ZnN₆ (C2), -3% biaxial strain in the (001) plane; r2SCAN (remark: doubtful); conduction-band effective mass: 0.97 mₑ
ordered ZnSe₀.₂Te₀.₈ (Cm), +3% uniaxial strain along [001], other dimensions held; r2SCAN; conduction-band effective mass: 0.11 mₑ